DFT results

Task: estimate the r²SCAN result for the (0001) surface plane of hexagonal Ni$_{3}$ZnAs$_{2}$ [P6/mmm] (no spin).
Answer: surface energy 0.87 J/m²

Q: What does r²SCAN give for cubic LaMn$_{4}$Sb$_{12}$ [Im-3]?
A: The density is 6.89 g/cm³, the energy above competing phases is 86 meV/atom, the cohesive energy is 3.00 eV/atom and the states at Fermi level is 0.40 per eV per atom.

Q: What does r2SCAN+U give for monoclinic LaCu$_{2}$O$_{4}$ [C2/c] (remark: the magnetic order is undecided)?
A: The net moment is 0.14 μB per atom.

Q: What does r²SCAN give for monoclinic BaSrBi$_{2}$OSe$_{4}$ [P2$_{1}$/m]?
A: The volume is 28.4 Å³ per atom.

Task: estimate the r2SCAN+rVV10 result for triclinic ordered AlTe$_{0.5}$S$_{2.5}$ [P1].
Answer: density 2.97 g/cm³, energy above competing phases 123 meV/atom and cohesive energy 3.84 eV/atom

Q: What does PBEsol+DMFT at 600 K, paramagnetic give for tetragonal NaMnAs [P4/nmm] (double counting: following, kelvin: 600)?
A: The paramagnet's gap by DMFT is 0.7 eV, the paramagnet's largest lasting local moment along one axis by DMFT is 4.56 μB and the largest instantaneous local moment along one axis by DMFT is 4.61 μB.

Q: What does r²SCAN give for tetragonal W$_{2}$Ge [P4/mmm]?
A: The net moment is 0.00 μB per atom.

Task: estimate the r²SCAN result for orthorhombic SrCoPd [Pnma].
Answer: net moment 0.00 μB per atom

Q: What does r²SCAN give for triclinic Cu$_{2}$MoO$_{6}$ [P-1]?
A: The net moment is 0.00 μB per atom.

Q: What does a photovoltaic cell's simulation (drift-diffusion, with HSE06's gap and AMSET on r2SCAN's bands) give for tetragonal MgZnSnSiAs$_{4}$ [I-4] (light: sun, lifetime: 1, gap: HSE06, bands: semilocal)?
A: The cell efficiency in sunlight is 19.1 %, the open-circuit voltage in sunlight is 0.90 V, the short-circuit current per watt in sunlight is 264 mA/W and the fill factor in sunlight is 81 %.

Q: What does r²SCAN give for hexagonal SrAl$_{3}$Ge$_{2}$ [P-6m2]?
A: The net moment is 0.00 μB per atom.

Task: estimate the r2SCAN+rVV10 result for orthorhombic AgCrVSe$_{4}$ [Imma].
Answer: net moment 0.60 μB per atom

Q: What does r²SCAN give for Fe2Pt [I4/mmm]?
A: The magnetisation μ0M in r2SCAN is 1.87 T.

Task: estimate the r2SCAN+U result for Cu20Fe2O13 [C2].
Answer: largest atomic moment 3.64 μB, magnetisation 0.00 T and lead of parallel spins over the best other order -275 meV per magnetic atom

Task: estimate the r²SCAN result for rhombohedral Ca$_{3}$SiSe$_{5}$ [R3m].
Answer: volume 28.6 Å³ per atom

Q: What does r2SCAN+U+rVV10 give for Co2Sb2O5 [P41212]?
A: The net moment is 0.00 μB per atom.

Task: estimate the r²SCAN result for trigonal Mn$_{2}$Cu$_{3}$Ga [P-3m1].
Answer: volume 13.1 Å³ per atom

Q: What does diffusion Monte Carlo on cohesion (with LDA's fixed nodes, against r2SCAN) give for YAlO3 [Pnma]?
A: The correction by diffusion Monte Carlo to the cohesive energy is 0.08 eV per atom.

Q: What does r²SCAN give for trigonal SrW$_{3}$ [P-3m1] (remark: the magnetic order is undecided)?
A: The largest atomic moment is 0.11 μB, the magnetisation is 0.00 T and the size of the spin polarisation at Fermi level is 1 %.

Q: What does r2SCAN+rVV10 give for the (13-41) surface plane of rhombohedral S [R-3]?
A: The surface energy is 0.19 J/m².

Q: What does r²SCAN give for YMnNiGe2 [P4/nmm]?
A: The largest atomic moment is 3.60 μB, the magnetisation is 0.00 T, the size of the spin polarisation at Fermi level is 0.00 % and the lead of parallel spins over the best other order is -107 meV per magnetic atom.

Task: estimate the r²SCAN result for K2CuMn2(SH)S3 [Pmc21].
Answer: bulk modulus 24 GPa

Task: estimate the r²SCAN result for Cu6GeWS8 [F-43m].
Answer: density 4.92 g/cm³, energy above competing phases 5 meV/atom and cohesive energy 4.16 eV/atom
Measurements on Cu6GeWS8 (catamarcaite, hexagonal, P63mc) find a density of 4.892 g/cm³ (calculated from X-ray cell).

Task: estimate the r²SCAN result for the (100) surface plane of cubic Y$_{2}$CuTe$_{4}$ [Fd-3m] (another cut).
Answer: surface energy 0.43 J/m²